Simulation summary

Compound, Space group, Functional, Result
monoclinic AgNiAuO4, "P2/m, monoclinic", r2SCAN, formation energy -0.5 eV per atom
triclinic Ba3Si6O6(CN2)3N4, "P1, triclinic", PBE0, computed minimum direct band gap 6.55 eV; density 3.35 g/cc